Simulation summary

With r2SCAN+rVV10, we obtain for tetragonal Mg2SiSe4 (#82) a magnetization M of 0.00 μB/atom.